Compound  Symmetry  Case  Functional  Remark  Result
isolated neutral Se–Rb atom pair  -  lowest electronic state found, head-on collision, by centre-of-mass energy  scalar-relativistic PBE0  not checked against measurements  internuclear separation at closest approach for E = 1 eV 2.090 Å; internuclear separation at closest approach for E = 3 eV 1.963 Å; internuclear separation at closest approach for E = 10 eV 1.719 Å; internuclear separation at closest approach for E = 30 eV 1.433 Å; internuclear separation at closest approach for E = 100 eV 1.127 Å; internuclear separation at closest approach for E = 300 eV 0.855 Å
InGaZnO4  P2/m  Fe at an interstitial site, with its cations ordered, in the lowest form on its migration path  r²SCAN  not checked against measurements  trace of the relaxation volume tensor for q = +3, EF at the VBM 25.0 Å^3; relaxation volume for q = +3, EF at the CBM 34.5 Å^3
bare Mo(110)  -  F atom (bonded to Mo; one of 2 alike) of intact adsorbed MoF6, coverage 0.89 per nm²  r2SCAN on r2SCAN+rVV10 geometries  at best metastable, as a reacted form is lower; a charge-transfer final state, so the main line may lie higher  F Bader charge (core-hole state, incl. hole charge) 0.02 e; change in adsorbate Bader electron population from the ground state to the core-hole state (overestimates electron transfer) 0.79
p(2×2)-reconstructed clean Si(100) with buckled dimers  -  recoil ejection of Si from the surface, kick 50° from the outward normal at a random open azimuth to the Si atom, which has 3 Si-Si bonds to the surface and is outermost, 1.18 nm² cell at 0 K, one trajectory after a recoil of 14.27 eV  r2SCAN molecular dynamics  -  local moment μ_Si (within atomic spheres, t = 8.31 fs) 0.00 μ_B; local moment μ_Si (within atomic spheres, t = 17.1 fs) 0.07 μ_B; local moment μ_Si (within atomic spheres, t = 26.47 fs) 0.00 μ_B; local moment μ_Si (within atomic spheres, t = 37.39 fs) 0.26 μ_B; local moment μ_Si (within atomic spheres, t = 50.84 fs) 0.34 μ_B; local moment μ_Si (within atomic spheres, t = 69.37 fs) 0.39 μ_B